Crystal, Symmetry, Method, Remark, Energy relative to the composition-weighted average of Ag3Cu2 and Li3Cu2 in their I4/mmm forms [meV per atom]
LiAg2Cu2, Cmcm, DFT-PBEsol, doubtful: the cell and its end members may not have kept one structure, -90.59